Computed values

| Compound | Case | Functional | Remark | Result |
|---|---|---|---|---|
| gas-phase reaction InMe2(NiPr2) → InMe2(NHiPr) + propene | - | ωB97M-V//PBE0-D3(BJ) | not checked against measurements | reaction enthalpy ΔH_r at T = 298 K 66.0 kJ mol⁻¹; Gibbs free energy of reaction at 298 K and 1 bar 8 kJ mol⁻¹; Gibbs free energy of reaction at 500 K and 1 bar -32 kJ mol⁻¹; Gibbs free energy of reaction at 700 K and 1 bar -71 kJ mol⁻¹ |
| gas-phase reaction HfCp2Cl2 + B(OH)(OSiH3)2 → Hf(OB(OSiH3)2)Cp2Cl + HCl | second reactant: a molecular model of boron's hydroxyl; surface modeled: silica | ωB97M-V//ωB97X-D3(BJ) | not checked against measurements | enthalpy change of the reaction at 298 K 17.1 kJ mol⁻¹; reaction Gibbs free energy (T = 100 °C, p = 1 bar) 30.4 kJ mol⁻¹; reaction Gibbs free energy (T = 200 °C, p = 1 bar) 34.9 kJ mol⁻¹; reaction Gibbs free energy (T = 300 °C, p = 1 bar) 39.4 kJ mol⁻¹; reaction Gibbs free energy (T = 400 °C, p = 1 bar) 44.0 kJ mol⁻¹ |
| gas-phase reaction Zn(OiPr)2 + H2S → Zn(OiPr)(SH) + iPrOH | - | PBE0-D3(BJ) | not checked against measurements | reaction enthalpy ΔH_r at T = 298 K -60.4 kJ mol⁻¹; reaction entropy at a temperature of 298 K and a pressure of 1 bar 37 J/(mol K) |
| homogeneous gas reaction in which MoO2Cl2 and AlI3 swap ligands to yield MoO2ClI and AlClI2 | - | PBE0-D3(BJ)//ωB97X-D3(BJ) | not checked against measurements | enthalpy change of the reaction at 298 K -8.8 kJ mol⁻¹ |
| gas-phase reaction Al(CH3CH(CH2)CH3)2(EtCp) → Al(CH3CH(CH2)CH3)(EtCp)(CH3) + CH3CHCH2 | - | ωB97M-V//PBE0-D3(BJ) | not checked against measurements | reaction enthalpy Δ_rH at T = 298 K 82.0 kJ mol⁻¹ |
| gas-phase reaction Ru(hfac)3 + H2O → Ru(OH)(hfac)2 + Hhfac | hfac: hexafluoroacetylacetonato | ωB97M-V//PBE0-D3(BJ) | not checked against measurements | reaction enthalpy ΔH_r at T = 298 K 153.5 kJ mol⁻¹; Gibbs free energy of reaction at 298 K and 1 bar 135 kJ mol⁻¹; Gibbs free energy of reaction at 500 K and 1 bar 120 kJ mol⁻¹; Gibbs free energy of reaction at 700 K and 1 bar 106 kJ mol⁻¹ |
| gas-phase reaction CH3CH2CH2CH2CH3 → CH3CH2CH2CHCH2 + H2 | - | PBE0-D3(BJ) | not checked against measurements | reaction enthalpy Δ_rH at T = 298 K 143.1 kJ mol⁻¹; entropy change on reaction at a temperature of 298 K and a pressure of 1 bar 132 J/(mol K) |
| gas-phase reaction InMe2(nPr) → InHMe2 + propene | - | PBE0-D3(BJ) | not checked against measurements | reaction enthalpy ΔH_r at T = 298 K 100.2 kJ mol⁻¹; reaction entropy at a temperature of 298 K and a pressure of 1 bar 157 J/(mol K) |
| gas-phase reaction Si(CH3)3(OC(CF3)(CHC(CF3)(O))) → Si(CH3)2(OC(CF3)(CHC(CF3)(O))) + CH3 | - | CCSD(T)//PBE0-D3(BJ) | - | reaction enthalpy Δ_rH at T = 298 K 147.8 kJ mol⁻¹ |
| gas-phase reaction HfCpCl3 + Si(CH3)(OSiH3)3 → Hf(CH3)CpCl2 + SiCl(OSiH3)3 | second reactant: a molecular model of a methyl; surface modeled: a low-k organosilicate | PW6B95-D3(BJ)//ωB97X-D3(BJ) | not checked against measurements | enthalpy change of the reaction at 298 K 106.2 kJ mol⁻¹ |
| the gas-phase reaction Bi(OEt)3 → Bi(OH)(OEt)2 + C2H4 | - | PBE0-D3(BJ) | not checked against measurements | reaction enthalpy ΔH_r at T = 298 K 66.2 kJ mol⁻¹; reaction entropy at a temperature of 298 K and a pressure of 1 bar 160 J/(mol K) |
| gas-phase reaction Bi(NEtMe)3 + H2O → Bi(NEtMe)2(OH) + HNEtMe | - | CCSD(T)//PBE0-D3(BJ) | not checked against measurements | reaction enthalpy ΔH_r at T = 298 K -18.3 kJ mol⁻¹ |